DFT results

| compound | space group | case | theory | remark | result |
|---|---|---|---|---|---|
| zinc-blende GaAs | F-43m | Sb on Ga's site, neutral | HSE06 (partly with r²SCAN force constants) + T-matrix and Boltzmann transport | the same calculation in r2SCAN missed its lab check; rough, as its electronic state depends on the k-points; the force constants are rough | defect concentration for a 10% reduction in lattice thermal conductivity at 300 K 1.4e+18 cm^-3; defect concentration for a 50% reduction in lattice thermal conductivity at 300 K 3.7e+19 cm^-3 |
| indium gallium zinc oxide | R3m, #160 | F_i center, ordered cell, q = -1, no phonon-electron scattering, isotropic average | r²SCAN + T-matrix and Boltzmann transport | this method missed its lab check on dopants that give free carriers; the defect's scattering is probably a little low; the real, disordered material conducts heat much less well | defect concentration for a 10% reduction in lattice thermal conductivity at 300 K 5.5e+19 cm^-3 |
| cubic boron arsenide | - | Sb_As center, charge state q = 0 | HSE06 (partly with r²SCAN force constants) + T-matrix and Boltzmann transport | the same calculation in r2SCAN missed its lab check | defect concentration for a 10% reduction in lattice thermal conductivity at 300 K 8.6e+17 cm^-3; defect concentration for a 50% reduction in lattice thermal conductivity at 300 K 9.5e+18 cm^-3 |
| baddeleyite-type hafnia | - | B_Hf center, B relaxed into a vacancy–B_i-like complex with q = -1, phonon–electron scattering omitted, directional avg. | HSE06 (partly with r²SCAN force constants) + T-matrix and Boltzmann transport | the same calculation in r2SCAN missed its lab check on dopants that give free carriers; the defect's scattering is probably a little low; the host's anharmonic force constants fit less well than usual | defect concentration for a 10% reduction in lattice thermal conductivity at 300 K 3e+19 cm^-3; defect concentration for a 50% reduction in lattice thermal conductivity at 300 K 4.2e+20 cm^-3 |
| boron nitride | F-43m, #216 | Fe_B center, charge state +1, free-carrier scattering neglected | PBEsol (partly with r²SCAN force constants) + T-matrix and Boltzmann transport | the same calculation in r2SCAN missed its lab check on dopants that give free carriers; the defect's scattering is probably a little low; from a small supercell, whose images affect the defect strongly | defect concentration for a 10% reduction in lattice thermal conductivity at 300 K 3.3e+18 cm^-3; defect concentration for a 50% reduction in lattice thermal conductivity at 300 K 7e+19 cm^-3 |
| B3 aluminum phosphide | - | O_i center, charge state q = 0 | r²SCAN + T-matrix and Boltzmann transport | this method missed its lab check; may not be converged in the phonon mesh; rough, as an atom is too loosely held to be harmonic; its structure depends on the supercell's size | defect concentration for a 10% reduction in lattice thermal conductivity at 300 K 8.2e+18 cm^-3; defect concentration for a 50% reduction in lattice thermal conductivity at 300 K 1.4e+20 cm^-3 |
| 3C-silicon carbide | F-43m, #216 | Sn_Si center, charge state q = 0 | r²SCAN + T-matrix and Boltzmann transport | this method missed its lab check; may not be converged in the phonon mesh | defect concentration for a 10% reduction in lattice thermal conductivity at 300 K 1.8e+18 cm^-3; defect concentration for a 50% reduction in lattice thermal conductivity at 300 K 5.8e+19 cm^-3 |
| wurtzite AlN | P63mc | Fe on Al's site, neutral, 5 unpaired electrons, averaged over directions | HSE06 (partly with r²SCAN force constants) + T-matrix and Boltzmann transport | the same calculation in r2SCAN missed its lab check; leaves out scattering by the defect's spin or reorientation | defect concentration for a 10% reduction in lattice thermal conductivity at 300 K 9.5e+18 cm^-3; defect concentration for a 50% reduction in lattice thermal conductivity at 300 K 1.7e+20 cm^-3 |
| alpha-Al2O3 | R-3c | La on Al's site, neutral, La relaxed off the site, averaged over directions | PBEsol (partly with r²SCAN force constants) + T-matrix and Boltzmann transport | the same calculation in r2SCAN missed its lab check; may not be converged in the phonon mesh | defect concentration for a 10% reduction in lattice thermal conductivity at 300 K 1.6e+19 cm^-3; defect concentration for a 50% reduction in lattice thermal conductivity at 300 K 2.7e+20 cm^-3 |
| rutile tin dioxide | P42/mnm, #136 | N_O center, neutral defect, S = 1/2, directionally averaged | r²SCAN + T-matrix and Boltzmann transport | this method missed its lab check; leaves out scattering by the defect's spin or reorientation | defect concentration for a 10% reduction in lattice thermal conductivity at 300 K 3.5e+20 cm^-3 |
| zincite (zinc oxide) | - | Cu_i center, +1 charge state, excluding phonon scattering by free carriers, isotropic average | HSE06 (partly with r²SCAN force constants) + T-matrix and Boltzmann transport | the same calculation in r2SCAN missed its lab check on dopants that give free carriers; the defect's scattering is probably a little low | defect concentration for a 10% reduction in lattice thermal conductivity at 300 K 1.1e+19 cm^-3; defect concentration for a 50% reduction in lattice thermal conductivity at 300 K 1.9e+20 cm^-3 |
| alpha-Ga2O3 | R-3c | H on O's site, charge +1, no free-carrier scattering, averaged over directions | HSE06 (partly with r²SCAN force constants) + T-matrix and Boltzmann transport | the same calculation in r2SCAN missed its lab check on dopants that give free carriers; the defect's scattering is probably a little low | defect concentration for a 10% reduction in lattice thermal conductivity at 300 K 1.7e+20 cm^-3 |